Simulation summary

formula, symmetry, case, functional, remark, result
amorphous In-Ga-Zn oxide (In:Ga:Zn = 4:1:1), -, "In atom (with a share of the trapped electrons; neighbours O at 2.16, 2.18, 2.19 and 2.27 Å; nearest metal In at 2.83 Å; 2.3 Å from the defect) at an O vacancy holding one H (charge -1; as H on metal; the missing O was bonded to 3 In and 1 Zn; nearest metals In at 1.9 Å, Zn at 2.2 Å, In at 2.3 Å, In at 2.5 Å and Ga at 3.2 Å)", LAK on r2SCAN geometries, "such values missed their lab check, which had only other elements; a learned potential made the glass; it may ionize in a larger cell; metals trap two of the electrons, and in HSE06 such forms are almost never as stable as charge +1", ¹¹⁵In NQCC (C_Q) -269 MHz; EFG asymmetry parameter η 0.76
"amorphous mixed oxide of indium, gallium and zinc in the atomic proportions 5:1:6", -, "O atom (bonded to 2 In, 1 Ga and 1 Zn; 3.20 Å from the defect) at an O vacancy (charge +2; the missing O was bonded to 1 In and 3 Zn; nearest metals Zn at 2.2 Å, In at 2.3 Å, Zn at 2.3 Å, Zn at 2.9 Å and Zn at 3.7 Å)", r²SCAN, such values missed their lab check; a learned potential made the glass; includes a lasting rearrangement of the glass, ¹⁷O NMR quadrupolar coupling parameter C_Q -1.65 MHz; EFG asymmetry parameter η 0.84
"clean, dimerized Si0.5Ge0.5(100) with p(2x2) dimer buckling", -, "C atom (in C8H13Pt; bonded to H, 2 C and Pt) of reacted Pt(MeCp)Me3 (split into C8H13Pt (on Ge and Si) and CH3 (on Si)), surface coverage 0.82 nm⁻²", r2SCAN+rVV10, one random arrangement of the alloy; other products may be lower, carbon–hydrogen bond length 1.09 angstrom; shortest C-C bond distance 1.41 angstrom; longest C–C bond length 1.50 angstrom; carbon–platinum bond length 2.29 angstrom; height z (z = 0 at the top heavy atom of the adsorbate-free surface) 1.4 angstrom
"HF/HfSi(210) adsorption system (Si-terminated surface, crystal axes chosen so that b < c < a)", -, -, RPBE//rev-vdW-DF2, the same calculation in rev-vdW-DF2 missed its lab check, energy of adsorption (negative = exothermic) -0.36 eV
"ZrO2:(La,W) in the polar Pca2₁ phase, on 12.5% and 6.25% of cation sites respectively", -, "zero pressure, one Zr26La4W2O64 SQS", r2SCAN+rVV10, not checked against measurements, cell length a 5.349 angstrom; lattice parameter b 5.141 angstrom; lattice constant c 5.156 angstrom
near-interface oxygen vacancy in the a-Al2O3/SnO(001) stack, -, "at a depth of 0.8 Å in amorphous Al2O3 from interface 2, 2-fold coordinated by Al", HISS, one site in one model; shallow levels aren't counted; includes a wider rearrangement of the stack; a lower structure may be missing, stable charge state at the VBM of SnO 2 e; stable charge state for the Fermi level at the SnO conduction band minimum 0.00 e
(101) surface of α-cristobalite SiO2 with 4.9 Q³ silanols/nm², -, "band of the Si-O stretch of OH bonded to Hf and Si (one mode per cell) at the reacting site before the step O-HfCl3* + H → O-HfCl2* + HCl (earlier: HfCl4 binds at O-H and loses Cl as HCl), in-plane cell area of 1.6 nm²", PBEsol, "not checked against measurements; less sure, as it couples to atoms that were held", infrared band strength per cell for out-of-plane polarisation 31 km/mol
"amorphous mixed oxide of indium, gallium and zinc in the atomic proportions 2:3:1", -, "O atom (of a hydroxyl; neighbours Ga at 1.89 Å (which has 4 O), Ga at 1.92 Å (5 O); H at 0.972 Å; 0.97 Å from the defect) at interstitial H (charge -1; as a hydroxyl; nearest metals Ga at 2.6 Å, Ga at 2.6 Å, Ga at 2.8 Å, Ga at 3.4 Å and Zn at 3.4 Å)", r²SCAN, "such values missed their lab check; a learned potential made the glass; it may ionize in a larger cell; metals trap two of the electrons, and in HSE06 such forms are almost never as stable as charge +1", ¹⁷O NMR quadrupolar coupling parameter C_Q 8.14 MHz; EFG asymmetry parameter η 0.52
amorphous Ga-Zn-O with Ga:Zn = 5:1, -, "O atom (bonded to 2 Ga and 1 Zn; 2.55 Å from the defect) at an O vacancy holding one H (charge +1; as H on metal; the missing O was bonded to 3 Ga and 1 Zn; nearest metals Ga at 1.7 Å, Ga at 2.1 Å, Ga at 2.3 Å, Zn at 2.8 Å and Ga at 3.5 Å)", r²SCAN, such values missed their lab check; a learned potential made the glass, ¹⁷O NMR quadrupolar coupling parameter C_Q 4.90 MHz; EFG asymmetry parameter η 0.72
SiGe (F-43m) with 6.25% of the Si atoms replaced by O (1.5×10²¹ cm⁻³), -, "ordered alloy, periodic array of neutral dopants, at the undoped r2SCAN lattice, site symmetry mm2, no spin-orbit coupling", LAK on r2SCAN geometries, "not checked against measurements; the host is distorted throughout the cell; another form is close in energy, and other methods may prefer it; one dopant per cell can't show mixed charge states", number of free carriers each dopant contributes to the host bands 0.00
bimolecular oxidative-addition reaction between RuH2(PF3)3(g) and SiH2Cl2(g) producing RuH2(SiH2Cl)Cl(PF3)3(g), -, -, ωB97M-V//ωB97X-D3(BJ), this method missed its lab check on transition metals' reaction enthalpies; an atom bridges the metal and another atom in the product, enthalpy of reaction at 298 K -71.8 kJ/mol; Gibbs free energy of reaction at 100 °C and 1 bar 1.2 kJ/mol; Gibbs free energy of reaction at 200 °C and 1 bar 21.8 kJ/mol; Gibbs free energy of reaction at 300 °C and 1 bar 42.3 kJ/mol; Gibbs free energy of reaction at 400 °C and 1 bar 62.8 kJ/mol
added Ir atom in a-Hf2Si2O5N2, -, midgap Fermi level, DD-PBE0 on r2SCAN geometries, not checked against measurements; a learned potential made the glass; no lower charge was tried, charge state with the lowest formation energy 1 e
ZrB2, P6/mmm, "Cl trapped at a vacancy of B, Cl next to 3 B and 6 Zr, including the vacancy's formation, Cl taken from Cl2 gas, removed B referred to the pure element", PBEsol on rescaled r2SCAN geometries, not checked against measurements, energy of solution ΔE_sol (ZPE not included) 7.33 eV; dissolution energy with r2SCAN zero-point correction 7.35 eV
bulk solid GaF3, R-3c, etch reaction GaF3(s) + 2 C2H6(g) → GaF(C2H5)2(g) + 2 HF(g), rev-vdW-DF2//r2SCAN+rVV10, only r2SCAN+rVV10 has a lab check's verdict, overall ΔE per removed atom 3.80 eV
pristine Ir(111), -, "band of the antisymmetric C-H stretch of CH3 bonded to Al and Ir (the lower in wavenumber of 2 such; one mode per cell) at the reacting site before the step Cl* + AlMe2* → AlMe2Cl (earlier: AlMe2Cl monomer dissociates at its bond to Cl), in-plane cell area of 1.0 nm²", PBEsol, not checked against measurements, infrared band strength per cell for out-of-plane polarisation 0.0 km/mol
amorphous La2O3/amorphous HfO2 heterostructure, -, O atom (bonded to 3 La at 2.31 to 2.36 Å; 3.9 Å from the defect's centre; 6.3 Å into the amorphous La2O3 from the interface) at an O vacancy (charge +2; 3.5 Å into the amorphous La2O3 from the interface) in a stack, HSE06 ΔSCF, atoms' shifts narrowly missed their lab check; one small model of the interface; includes a wider rearrangement of the stack, "EB(O 1s, with defect) − EB(O 1s, same atom without defect) 0.29 eV"
the reaction Ru(dmbd)(CO)3* → Ru(CO)3* + dmbd* on Ru(0001) precovered with 7.5 CO per nm², -, "1.59 nm² cell, dmbd: 2,3-dimethylbutadiene", harmonic transition-state theory on rev-vdW-DF2, "this method missed its lab check on clean surfaces' barriers; DFT didn't follow the whole path; an earlier saddle may be higher; may be too fast, as any rise to the separated fragments isn't counted", log10 of the forward rate constant in s⁻¹ at 200 °C -10.9; log10 of the forward rate constant in s⁻¹ at 300 °C -6.9; log10 of the forward rate constant in s⁻¹ at 400 °C -4.1; log10 of the unblocked reaction probability per gas-surface encounter at 300 °C (no blocking by the layer) -0.1
"amorphous mixed oxide of indium, gallium and zinc in the atomic proportions 1:1:4", -, "Zn atom (bonded to 5 O; 3.68 Å from the defect) at interstitial H (charge -1; as H on metal; nearest metals Zn at 1.6 Å, Ga at 2.2 Å, Ga at 2.6 Å, Ga at 3.0 Å and Zn at 3.1 Å)", r²SCAN, such values missed their lab check; a learned potential made the glass; usually not the lowest form at this charge; includes a lasting rearrangement of the glass, ⁶⁷Zn NMR quadrupolar coupling parameter C_Q 22.0 MHz; EFG asymmetry parameter η 0.57
amorphous In-Zn oxide (In:Zn = 5:1), -, "In atom (bonded to 6 O; to 5 O without the defect; 2.68 Å from the defect) at interstitial H (charge -1; as a hydroxyl; nearest metals In at 2.4 Å, Zn at 2.5 Å, In at 2.7 Å, In at 2.9 Å and In at 2.9 Å)", LAK on r2SCAN geometries, "such values missed their lab check, which had only other elements; a learned potential made the glass; it may ionize in a larger cell; metals trap two of the electrons, and in HSE06 such forms are almost never as stable as charge +1; the sign means little, as η is near 1", ¹¹⁵In NQCC (C_Q) 175 MHz
HfSiO4, I41/amd, "Ni on Hf's site, charge -1, spin 3/2, about Cs symmetry, nucleus: Hf with 8 O at 2.10 to 2.29 Å, 3.5 Å from the atom with the most spin, mean of 2 alike", r2SCAN on HSE06 geometries, -, net spin within the atom's Voronoi cell 0.002 electrons
bare GaN(10-10) surface, -, "C atom (in C8H13Pt; bonded to H and 2 C; one of 2 alike) of reacted Pt(MeCp)Me3 (split into C8H13Pt (on Ga and N) and CH3 (on Ga)), surface coverage 1.01 nm⁻²", PBEsol ΔSCF on r2SCAN+rVV10 geometries, "its lab check passed, but had no case like this; other products may be lower", "C 1s binding energy (referenced to the vacuum level of the adsorbate-free surface, calibrated to one measured line) 289.81 eV"
α-Bi2Se3, -, "Bi-site Ba, growth conditions chosen to minimise the dopant's formation energy, chemical potentials of -5.07 eV (Ba) and -1.09 eV (Bi) referenced to the elements", r2SCAN+rVV10 with HSE06 band edges + a hydrogenic model with r2SCAN's band mass, not checked against measurements, "defect formation energy ΔHD,q (q = 0, EF = EV) 1.35 eV"
atomic F adsorbed on Al/Cu-terminated η2-CuAl(001) (axes b < c < a), -, -, optB88-vdW//rev-vdW-DF2, the same calculation in rev-vdW-DF2 missed its lab check on binding energies, harmonic Gibbs free energy of adsorption at 10 Pa and 200 °C -4.86 eV; harmonic Gibbs free energy of adsorption at 10 Pa and 300 °C -4.66 eV; harmonic Gibbs free energy of adsorption at 10 Pa and 400 °C -4.45 eV
cubic ordered Mg0.25Zn0.75Se, P-43m, "Mg-site Hf, chemically ordered alloy", HSE06, a further charge may be stable, max. stable charge state q 2 e; lowest stable charge state 0.00 e